[HSEsol] ordered Ga0.5Al0.5Te, neutral Ga-on-Te antisite (GaTe) (next to 3 Ga) in a sheet, under -0.8% of biaxial strain in its plane, 36-atom cell (remark: doubtful): EA = 4.7 eV
[r²SCAN] Mg3SSe2 in P-3m1, trigonal, (10-10) slab, 9.8 Å film: EA = 3.4 eV
[LDA] zinc-blende Si0.5Ge0.5, (110) slab, 9.9 Å film, hydrogen-capped: EA = 3.4 eV
[PW91] YSc2In2N5 in Imm2, (010) surface, 9.2 Å film: EA = 2.9 eV